Simulation summary

Task: estimate the DD-PBE0 on HSE06 geometries result for Al on the La site (Al_La) in A-type lanthanum(III) oxide (charge -1, spin 1/2, about Cs symmetry, nucleus: La with 7 O at 2.35 to 2.70 Å, 8.62 Å from the atom with the most spin) (remark: the cell is far too small for this state).
Answer: site spin magnetisation (Voronoi-cell integration) 0.003 electrons

Q: What does DD-PBE0 on HSE06 geometries give for a Ti–Al defect pair (Ti_Si–Al_Si) in beta-silicon nitride (charge 0, spin 1/2, about C1 symmetry, nucleus: Si with 4 N at 1.72 to 1.77 Å, 1.77 Å from the atom with the most spin, the lower in isotropic coupling's size of 2 such)?
A: The site spin magnetisation (Voronoi-cell integration) is 0.001 electrons.

Q: What does r2SCAN on HSE06 geometries give for a W–Mg defect pair (W_Hf–Mg_Hf) in ordered Hf0.5Zr0.5O2 (Pc, no. 7) (polar orthorhombic phase, Hf and Zr in alternate (001) planes, charge -2, spin 1, about C1 symmetry, nucleus: Zr with 7 O at 2.07 to 2.31 Å, 3.4 Å from the atom with the most spin)?
A: The site spin magnetisation (Voronoi-cell integration) is 0.009 electrons.

Q: What does HSE06 give for Cd on the Ga site (Cd_Ga) in monoclinic gallia (charge +1, spin 1, on the Ga site with 6 O at a mean 2.00 Å, about Cs symmetry, nucleus: Cd with 6 O at 2.06 to 2.20 Å, part of the defect, 2.17 Å from the atom with the most spin)?
A: The site spin magnetisation (Voronoi-cell integration) is 0.186 electrons, the local s-channel spin population (PAW-sphere projection) is -0.041 electrons, the p-projected spin magnetization within the atom's PAW sphere is -0.029 electrons and the d contribution to the site's PAW-sphere spin magnetisation is 0.247 electrons.